Computed values

| Crystal | Space group | System | Functional | Surface formation energy [J/m²] | measured |
|---|---|---|---|---|---|
| orthorhombic CuBSeS(102) | I212121, No. 24 | - | DFT-r2SCAN | 0.39 | - |
| trigonal La2Al7(20-21) | P-3m1, No. 164 | - | DFT-r2SCAN | 0.91 | - |
| PbCuF6 | P-1 | (010) surface | r2SCAN+U+rVV10 | 0.35 | - |
| alpha-Fe2O3 | R-3c | (11-20) surface | r2SCAN+U+rVV10 | 1.75 | Fe2O3 (R-3c): mean surface energy = 1.357 J/m² |
| monoclinic HfTi3N(20-1) | C2/m, No. 12 | - | DFT-r2SCAN | 1.95 | - |
| K2CuVSe4 | Fddd | (012) surface | DFT-r2SCAN | 0.20 | - |
| tetragonal Zr3Ge2(310) | P4/mbm, No. 127 | - | DFT-r2SCAN | 1.94 | - |
| BaCu3Sb2 | C2/m | (001) surface | DFT-r2SCAN | 0.53 | - |